First-principles data

At the r2SCAN+rVV10 level, YAsS₃ (No. 40) (at 600 kelvin) shows a κ_L of 0.74 W/m·K, a monoisotopic lattice thermal conductivity of 0.74 W/m·K, a κ_ph with boundary scattering for 100 nm grains of 0.68 W/m·K, a lattice thermal diffusivity of 0.49 mm²/s, a C_V/V of 1.51 MJ/(m³ K) and a heat-capacity-weighted anharmonic phonon linewidth as a percentage of frequency of 7.9.
At the r²SCAN level, Ca2ScGaS5 (Cmc21) (remark: signs depend on the cell's orientation) shows an ionic contribution to the clamped EO tensor element r42 of -0.67 pm/V, an ionic contribution to the clamped EO tensor element r13 of 0.43 pm/V, an ionic contribution to the clamped EO tensor element r51 of 0.17 pm/V, an ionic contribution to the clamped EO tensor element r23 of 0.20 pm/V and an ionic contribution to the clamped EO tensor element r33 of 0.16 pm/V.
According to r2SCAN+rVV10, BaSr₃Sb₂O (No. 107) (at 300 kelvin) has a κ_L along a in a single 100 nm grain of 2.5 W/m·K, a lattice contribution to the thermal conductivity along b within one grain of size 100 nm of 2.5 W/m·K and a phonon thermal conductivity in the c direction inside one 100 nm grain of 0.84 W/m·K.
At the r²SCAN level, Bi6TiV2O16 (C2) (remark: signs depend on the cell's orientation) shows a piezoelectric constant e34 of 1.15 C m⁻² and a piezoelectric constant e36 of -0.66 C m⁻².
According to HSE06+SOC, p-type transport in sodalite-type Sr₄Al₆O₁₂(SO₄) (No. 217) has a S (600 K, doping 1e+18 cm⁻³) of 666 μV/K, a S (600 K, doping 1e+19 cm⁻³) of 468 μV/K, a S (600 K, doping 1e+20 cm⁻³) of 274 μV/K and a S (600 K, doping 1e+21 cm⁻³) of 99 μV/K.
According to HSE06+SOC, MgTiN₂ (No. 62) has an intrinsic Seebeck coefficient at 900 K of 281 μV/K.
According to r²SCAN, SrCaSn2O6 (Pmc21) (at 300 K) has a lattice thermal conductivity along the a axis of 4.9 W/m·K, a κ_ph ∥ b of 4.9 W/m·K and a lattice thermal conductivity along the c axis of 5.0 W/m·K.
At the r2SCAN+rVV10 level, CaSc₂Te₄ (No. 10) (at 600 kelvin) shows a lattice thermal conductivity along the a axis of 2.4 W/m·K, a κ_ph ∥ b of 2.8 W/m·K and a lattice thermal conductivity along the c axis of 1.6 W/m·K.
At the r²SCAN level, double perovskite Sr₂DyNbO₆ shows a max. phonon frequency of 784 cm⁻¹, a ⟨ω_ph⟩ of 296 cm⁻¹, a Debye temperature Θ_D based on the mean phonon frequency ⟨ω⟩ of 567 K, a width of the widest forbidden frequency range between phonon bands of 140 cm⁻¹, a ZPVE of 55.0 meV atom⁻¹ and an isochoric specific heat capacity (298 K) of 0.389 kJ/(kg K).
At the r2SCAN+rVV10 and r2SCAN level, AgGaP₂Se₆ (No. 163) shows a dimensionless Fröhlich coupling strength for electrons of 0.580, a polaronic binding energy of a conduction electron of 11 meV, a polaronic electron mass of 0.24 m0 and an average LO phonon energy of 19 meV.
According to PBEsol+SOC, MgCu₄Sn (No. 216) has a TCR at 300 K of 0.35 % per K, a ρ(77 K) of 1.7 μΩ·cm, a 300 K resistivity of a 8 nm line along the most conductive of the three axes of 36 μΩ·cm, a current-weighted electron mean free path at 300 K of 25 nm, a Drude scattering time τ at 300 K of 28 fs and an electronic thermal conductivity κ_e at 300 K estimated using the Wiedemann-Franz law of 79 W/m·K.
According to r²SCAN, V₃Se₄ (No. 12) has a V–Se nearest-neighbor distance of 2.51 Å.
At the r²SCAN level, Ca₂ZnBiN (No. 123) shows a Ca RMS displacement per axis at 0 K of 0.050 Å, a Zn RMS displacement per axis at 0 K of 0.053 Å, a Bi RMS displacement per axis at 0 K of 0.034 Å and a N RMS displacement per axis at 0 K of 0.062 Å.
According to r²SCAN, Ba₃CrO₆ (No. 36) has a C44 of 12.5 GPa, a C55 of 15.7 GPa and a C66 of 14.0 GPa.
According to r2SCAN+rVV10 and r2SCAN, SrIn(BF₄)F₂ (No. 1) has a dimensionless Fröhlich coupling strength for electrons of 6.63, a Fröhlich polaron coupling constant for holes of 14.3 and an average LO phonon energy of 32 meV.
At the r²SCAN level, D023 MnPd3 (I4/mmm) shows a vibrational free energy F_vib at T = 50 K of 27 meV atom⁻¹, a vibrational free energy F_vib at T = 100 K of 23 meV atom⁻¹, a vibrational free energy F_vib at T = 200 K of 2 meV atom⁻¹, a vibrational free energy F_vib at T = 298 K of -29 meV atom⁻¹, a vibrational free energy F_vib at T = 600 K of -170 meV atom⁻¹ and a vibrational free energy F_vib at T = 1000 K of -416 meV atom⁻¹.
At the r²SCAN level, Cu₃TaSe₃S (No. 160) shows a C11 of 74.1 GPa, a C12 of 22.3 GPa, a C13 of 24.6 GPa, a C33 of 63.0 GPa, a C44 of 28.7 GPa and a C14 of 6.6 GPa.
According to r²SCAN, AlTi₃N₂ MAX phase has a superconducting gap parameter Δ of 0.52 meV, a superconducting gap spread of 50 %, a London penetration length of 89 nm, a coherence length ξ of 70 nm, an electronic specific heat coefficient γ including electron-phonon enhancement of 10 mJ/(K² mol of formula units) and a DOS at E_F summed over both spin channels of 0.48 per eV per atom.
According to r²SCAN, Al₆Ge₅ (No. 167) has a vibrational free energy F_vib at T = 50 K of 38 meV atom⁻¹, a vibrational free energy F_vib at T = 100 K of 35 meV atom⁻¹, a vibrational free energy F_vib at T = 200 K of 19 meV atom⁻¹, a vibrational free energy F_vib at T = 298 K of -8 meV atom⁻¹, a vibrational free energy F_vib at T = 600 K of -129 meV atom⁻¹ and a vibrational free energy F_vib at T = 1000 K of -350 meV atom⁻¹.
According to HSE06+SOC, LuPdAs (No. 189) has an intrinsic a-axis conductivity per unit relaxation time (σ_a/τ) at T = 300 K of 24 ×10¹⁸ per Ω m s, an intrinsic a-axis conductivity per unit relaxation time (σ_a/τ) at T = 600 K of 26 ×10¹⁸ per Ω m s, an intrinsic a-axis conductivity per unit relaxation time (σ_a/τ) at T = 900 K of 29 ×10¹⁸ per Ω m s, a ratio of c-axis electrical conductivity to relaxation time at 300 K without doping of 71 ×10¹⁸ per Ω m s, a ratio of c-axis electrical conductivity to relaxation time at 600 K without doping of 77 ×10¹⁸ per Ω m s and a ratio of c-axis electrical conductivity to relaxation time at 900 K without doping of 89 ×10¹⁸ per Ω m s.
At the HSE06+SOC level, conduction electrons in BaTa₂O₆ (No. 51) shows a maximum PF/τ at 300 K of 11 ×10¹⁰ W/(m K² s), a maximum PF/τ at 600 K of 23 ×10¹⁰ W/(m K² s) and a maximum PF/τ at 900 K of 36 ×10¹⁰ W/(m K² s).
At the r²SCAN level, alpha-quartz SiO2 (P3221) shows a hole polaron binding energy (Fröhlich model) of 586 meV and a binding energy E_b of the Frohlich electron polaron of 169 meV.
At the r²SCAN level, Cu₂Te₂O₅Br₂ (No. 81) shows a Cu phonon band center of 193 cm⁻¹, a Te phonon band center of 173 cm⁻¹, a Br phonon band center of 95 cm⁻¹ and an O phonon band center of 425 cm⁻¹.
At the r2SCAN+U level, Mn₃(AsO₄)₂ (No. 14) shows an As–O nearest-neighbor distance of 1.69 Å and a Mn–O nearest-neighbor distance of 2.11 Å.